Within r2SCAN+rVV10//rev-vdW-DF2, the reaction Rh(acac)(cod)* + H* → Rh(cod)* + Hacac* on Rh(211) (Hacac: acetylacetone (enol), acac: acetylacetonate, cod: 1,5-cyclooctadiene) (remark: this method puts whole depositions too far uphill; the slab's lower magnetic state isn't used) is found to have a reaction energy (each species adsorbed separately) of -0.36 eV. A Sn substitutional on Si in trinickel silicide (Ni3Si) (No. 221) (rich limits from the elemental reference phases or the onset of spontaneous vacancy formation, neglecting secondary compound phases) was studied in RPBE on r2SCAN geometries (remark: not checked against measurements), where its solution energy (Ni-rich, Sn from bulk Sn) equals -0.24 eV and its solution energy (Si-rich, Sn from bulk Sn) equals 1.46 eV.